Q: What does HSE12 give for the (110) surface plane of In6HgTe4 (indium mercury telluride) (No. 2) (4.0 Å thick layer) (remark: doubtful: this k-mesh is coarse for a metal)?
A: The electron affinity is 3.99 eV.

Task: estimate the r²SCAN result for Mo substituting for V in A15 V3Ge (Pm-3n) (4.17% Mo).
Answer: density of states within about 0.4 eV of the Fermi level 1.149 states/eV per atom

Q: What does DFT-LDA give for the (100) surface plane of Np2Rh2In intermetallic (No. 127) (7.5 Å thick layer)?
A: The work function is 3.50 eV.

Task: estimate the GGA-PBEsol result for Sr2TiRuO6 (strontium titanium ruthenium oxide) (No. 123).
Answer: volume 11.8 Å³/atom